K adatom on free-standing single-layer 1T-PtSe2 with a V_Pt monovacancy; HSE06+rVV10 on r2SCAN+rVV10 geometries (remark: the same calculation in r2SCAN+rVV10 missed its lab check); relative energy of the pass-through transition state (zero: adatom on pristine sheet): 0.41 eV
single Si atom on freestanding graphene with one C monovacancy; r2SCAN+rVV10 (remark: barely checked against measurements); relative stability vs an adatom on the pristine sheet at the deepest site (negative = more stable): -8.11 eV
single Cr atom on freestanding 1H-MoSe2 monolayer with two adjacent Se column vacancies (four Se atoms missing); rev-vdW-DF2 on r2SCAN+rVV10 geometries (remark: the same calculation in r2SCAN+rVV10 missed its lab check); relative energy of the pass-through transition state (zero: adatom on pristine sheet): -2.19 eV
one Au atom on free-standing monolayer 1T-HfSe2 with one Se vacancy in the upper face; r2SCAN+rVV10 (remark: this method missed its lab check); relative energy of the pass-through transition state (zero: adatom on pristine sheet): 0.59 eV